Simulation summary

formula & symmetry & theory & result \\
\hline
orthorhombic Tb$_{3}$SbO$_{7}$ & Cmcm & r2SCAN meta-GGA & 2p orbital population per O atom (occupied states) 5.0; occupied O 2p band center relative to the valence band maximum -2.18 eV \\
Sc2TiZn3 & P4/mmm & r2SCAN meta-GGA & 3d orbital population per Sc atom (occupied states) 2.2; barycentre of the filled part of the Sc 3d band referenced to the Fermi energy -1.59 eV; 3d orbital population per Ti atom (occupied states) 3.2; barycentre of the filled part of the Ti 3d band referenced to the Fermi energy -1.33 eV; 3d orbital population per Zn atom (occupied states) 9.9; barycentre of the filled part of the Zn 3d band referenced to the Fermi energy -7.26 eV \\
PtAg4Au & C2/m & r2SCAN meta-GGA & 5d orbital population per Pt atom (occupied states) 9.3; barycentre of the filled part of the Pt 5d band referenced to the Fermi energy -2.28 eV; 4d orbital population per Ag atom (occupied states) 9.9; barycentre of the filled part of the Ag 4d band referenced to the Fermi energy -4.58 eV; 5d orbital population per Au atom (occupied states) 9.8; barycentre of the filled part of the Au 5d band referenced to the Fermi energy -4.29 eV \\
monoclinic TiNb$_{3}$V & P2$_{1}$/m & r2SCAN meta-GGA & 3d orbital population per Ti atom (occupied states) 2.8; barycentre of the filled part of the Ti 3d band referenced to the Fermi energy -1.34 eV; 4d orbital population per Nb atom (occupied states) 4.4; barycentre of the filled part of the Nb 4d band referenced to the Fermi energy -1.69 eV; 3d orbital population per V atom (occupied states) 3.8; barycentre of the filled part of the V 3d band referenced to the Fermi energy -1.33 eV \\
tetragonal ScAu$_{2}$ & I4/mmm & r2SCAN meta-GGA & 3d orbital population per Sc atom (occupied states) 1.9; barycentre of the filled part of the Sc 3d band referenced to the Fermi energy -2.65 eV; 5d orbital population per Au atom (occupied states) 9.6; barycentre of the filled part of the Au 5d band referenced to the Fermi energy -4.92 eV \\
C8H20Cl5Hg2N & P-1 & r2SCAN+rVV10 & 2p orbital population per N atom (occupied states) 3.1; occupied N 2p band center relative to the valence band maximum -6.12 eV; 1s orbital population per H atom (occupied states) 0.7; occupied H 1s band center relative to the valence band maximum -4.36 eV; 5d orbital population per Hg atom (occupied states) 9.9; occupied Hg 5d band center relative to the valence band maximum -5.02 eV \\
monoclinic Fe$_{3}$(PO$_{4}$)$_{4}$ & P2$_{1}$/c & r2SCAN+U & 3d orbital population per Fe atom (occupied states) 5.6; barycentre of the filled part of the Fe 3d band referenced to the Fermi energy -5.87 eV; 3p orbital population per P atom (occupied states) 1.0; barycentre of the filled part of the P 3p band referenced to the Fermi energy -5.06 eV; 2p orbital population per O atom (occupied states) 5.0; barycentre of the filled part of the O 2p band referenced to the Fermi energy -2.97 eV \\
tetragonal Ba$_{2}$Au$_{4}$SnGe$_{3}$ & P$\bar{4}$m2 & r2SCAN meta-GGA & 5p orbital population per Ba atom (occupied states) 6.0; barycentre of the filled part of the Ba 5p band referenced to the Fermi energy -13.46 eV; 5d orbital population per Au atom (occupied states) 9.6; barycentre of the filled part of the Au 5d band referenced to the Fermi energy -4.85 eV; 5s orbital population per Sn atom (occupied states) 1.6; barycentre of the filled part of the Sn 5s band referenced to the Fermi energy -7.22 eV \\
monoclinic C$_{8}$H$_{6}$Br$_{2}$O$_{2}$ & P2$_{1}$/c & r2SCAN+rVV10 & 2p orbital population per C atom (occupied states) 2.7; occupied C 2p band center relative to the valence band maximum -4.56 eV; 1s orbital population per H atom (occupied states) 0.6; occupied H 1s band center relative to the valence band maximum -5.72 eV; 2p orbital population per O atom (occupied states) 4.7; occupied O 2p band center relative to the valence band maximum -3.99 eV \\
orthorhombic CaReO$_{4}$ & Pbcn & r2SCAN meta-GGA & 5d orbital population per Re atom (occupied states) 4.1; occupied Re 5d band center relative to the valence band maximum -6.38 eV; 2p orbital population per O atom (occupied states) 4.9; occupied O 2p band center relative to the valence band maximum -4.98 eV \\
tetragonal LaNiAgSn$_{2}$ & P4/nmm & r2SCAN meta-GGA & 5d orbital population per La atom (occupied states) 2.2; barycentre of the filled part of the La 5d band referenced to the Fermi energy -2.25 eV; 4f orbital population per La atom (occupied states) 0.2; barycentre of the filled part of the La 4f band referenced to the Fermi energy -1.52 eV; 3d orbital population per Ni atom (occupied states) 8.9; barycentre of the filled part of the Ni 3d band referenced to the Fermi energy -1.93 eV \\
tetragonal TiVCu$_{4}$In$_{2}$ & P4/mmm & r2SCAN meta-GGA & 5s orbital population per In atom (occupied states) 1.2; barycentre of the filled part of the In 5s band referenced to the Fermi energy -7.07 eV; 5p orbital population per In atom (occupied states) 3.0; barycentre of the filled part of the In 5p band referenced to the Fermi energy -3.63 eV \\
tetragonal La$_{2}$Pt$_{4}$ZnSi$_{3}$ & P$\bar{4}$m2 & r2SCAN meta-GGA & 5d orbital population per La atom (occupied states) 2.2; barycentre of the filled part of the La 5d band referenced to the Fermi energy -2.96 eV; 4f orbital population per La atom (occupied states) 0.2; barycentre of the filled part of the La 4f band referenced to the Fermi energy -2.34 eV; 5d orbital population per Pt atom (occupied states) 9.0; barycentre of the filled part of the Pt 5d band referenced to the Fermi energy -4.02 eV \\
tetragonal Cu$_{2}$ZnInSe$_{4}$ & I$\bar{4}$2m & r2SCAN meta-GGA & 3d orbital population per Cu atom (occupied states) 9.7; barycentre of the filled part of the Cu 3d band referenced to the Fermi energy -1.94 eV; 3d orbital population per Zn atom (occupied states) 10; barycentre of the filled part of the Zn 3d band referenced to the Fermi energy -6.85 eV; 5s orbital population per In atom (occupied states) 1.0; barycentre of the filled part of the In 5s band referenced to the Fermi energy -6.36 eV \\
monoclinic BiMgS$_{2}$Br & C2/m & r2SCAN meta-GGA & 6s orbital population per Bi atom (occupied states) 1.9; occupied Bi 6s band center relative to the valence band maximum -9.65 eV; 6p orbital population per Bi atom (occupied states) 2.2; 3p orbital population per S atom (occupied states) 4.9; occupied S 3p band center relative to the valence band maximum -1.89 eV; 4p orbital population per Br atom (occupied states) 5.7 \\
orthorhombic TiFeSb & Pnma & r2SCAN meta-GGA & 3d orbital population per Ti atom (occupied states) 3.0; barycentre of the filled part of the Ti 3d band referenced to the Fermi energy -1.99 eV; 3d orbital population per Fe atom (occupied states) 6.9; barycentre of the filled part of the Fe 3d band referenced to the Fermi energy -2.47 eV; 5s orbital population per Sb atom (occupied states) 1.5; barycentre of the filled part of the Sb 5s band referenced to the Fermi energy -10.87 eV \\